Simulation summary

DFT (r2SCAN) gives Pd segregant at the Ta-terminated Mo(110)/WC-type TaN(0001) coincidence interface (minimum-energy site, areal solute density 1/1.05 nm⁻², commensurate 15:14 surface cells, θ = 0.4°, ε(TaN) = 1.4%, -0.7%) (remark: an idealized interface, with no sites tried inside the TaN) a shortest Pd-Ta distance from the solute of 2.71 Å, a shortest Pd-Mo distance from the solute of 2.72 Å, a Bader charge of the Pd solute of -1.02 e, a Hirshfeld magnetic moment of the Pd solute of 0.00 μB and a Voronoi volume of the Pd solute of 16.6 Å³.